V(Mo)^{×} in A15 Mo3Al (space group Pm-3n) (32-atom simulation cell) was studied in DFT (PBEsol), where its electronic DOS in a window of about ±0.4 eV centered on the Fermi energy equals 0.551 states/eV per atom.

The (010) surface of HfTiSi2 (space group P21/m) (5.5 Å film) was studied in DFT (PBEsol), where its vacuum work function equals 4.0 eV.

TaWSi4 (space group F222) was studied in DFT (PBEsol), where its a equals 4.653 Å, its b equals 8.273 Å, its lattice parameter c equals 8.649 Å, its density equals 9.518 g/cm3, its mean nearest-neighbour distance equals 2.531 Å and its mean nearest-neighbour (NN) distance of tantalum for a coordination number of 14 equals 2.820 Å.

I substituting for S (site 3 of 3) in Pd4Se3S5 (space group R3) (20% I) was studied in DFT (PBE), where its electronic DOS in a window of about ±0.4 eV centered on the Fermi energy equals 0.614 states/eV per atom.

Within HSE06@PBE, a freestanding sheet of In4TeSSe2 (space group Cm) (2 monolayers) (remark: doubtful) is found to have a conduction band minimum below the vacuum level of 4.6 eV.

Within r2SCAN meta-GGA, 1T-VS2 (space group P-3m1) is found to have an electronic DOS in a window of about ±0.2 eV centered on the Fermi energy of 0.732 states/eV per atom and a ⟨vF⟩ of 3.085 10⁵ m/s.

The (111) surface of YSn3 (space group Pm-3m) (5.3 Å film) was studied in r2SCAN meta-GGA, where its vacuum work function equals 3.9 eV.

SrHfCd4Sb4 (space group P2/m) was studied in LAK (remark: doubtful: it includes the strain energy of another functional's geometry), where its formation energy per atom equals -0.2 eV/atom.

Within DFT (PBE), Cu3InGa2S3Se3 (space group P31m) (remark: doubtful: it includes the strain energy of another functional's geometry) is found to have an alloy formation enthalpy from the P3m1 parent compounds CuInSSe and CuGaSSe of -3.644 meV/atom.

an YScAlN3(11-20) slab (space group P3m1) (thickness t = 9.5 Å) was studied in DFT (PBEsol), where its ionization potential (IP) equals 3.2 eV.

Within r²SCAN+D3(BJ), a sheet of Sb4SeTe5 (space group P2/m) (2 layers) is found to have a CBM effective mass of 0.11 mₑ.

Within PBE0@PBE, a NaInTe2(1 0 1) slab (space group I4/mcm) (thickness t = 5.4 Å) is found to have an ionization potential (IP) of 5.0 eV.

a Ga2Al3Sb5(1 0 0) slab (space group C2) (thickness t = 14.6 Å) was studied in PET-OMAD-S (machine-learned potential), where its surface energy per unit area equals 0.8 J/m2.

Cs2BrCl (space group P4/mmm) was studied in DFT (PBEsol), where its static dielectric constant equals 9.

Within DFT (PBE), a Zr2CN(10-10) slab (space group R-3m) (thickness t = 5.6 Å) is found to have an electronic DOS in a window of about ±0.2 eV centered on the Fermi energy of 0.590 states/eV per atom.

Within PBE+D3(BJ), Se(i)^{×} in ZrTiS2Se2 (space group P3m1) (-3% biaxial (0001) strain, 24-atom supercell, elemental reference states) is found to have a defect formation energy of 2.3 eV.